{"formula": "bare TiN(100)", "case": "tricarbonyl(trimethylenemethane)ruthenium adsorbed on a full inhibitor layer of diethyl disulfide (bound by Et2S2 → 2 C2H5S*; 2.8 per nm²), less one molecule per cell,, 1.78 nm² cell", "xc": "transition-state theory on rev-vdW-DF2//r2SCAN+rVV10", "remark": "not checked against measurements; with estimated vibrations", "Arrhenius E_des for intact molecular desorption at 250 °C [eV]": 0.59, "decadic logarithm of the molecular desorption rate constant in s⁻¹ at 150 °C": 10.4, "decadic logarithm of the molecular desorption rate constant in s⁻¹ at 250 °C": 11.8, "decadic logarithm of the molecular desorption rate constant in s⁻¹ at 350 °C": 12.7}
{"formula": "clean (110) facet of W", "case": "H2 adsorbed on a full inhibitor layer of trimethoxy(phenyl)silane (bound by SiPh(OMe)3 → SiC9H13O3* + ½ H2; 1.3 per nm²), in-plane cell area 1.48 nm²", "xc": "transition-state theory on optB88-vdW//r2SCAN+rVV10", "remark": "r2SCAN+rVV10 missed its lab check on layers' densities and losses; some of the layer's molecules broke further as it was packed", "Arrhenius E_des for intact molecular desorption at 250 °C [eV]": 0.03, "decadic logarithm of the molecular desorption rate constant in s⁻¹ at 150 °C": 12.6, "decadic logarithm of the molecular desorption rate constant in s⁻¹ at 250 °C": 12.7, "decadic logarithm of the molecular desorption rate constant in s⁻¹ at 350 °C": 12.8, "decadic logarithm of the molecular desorption rate constant in s⁻¹ at 450 °C": 12.8}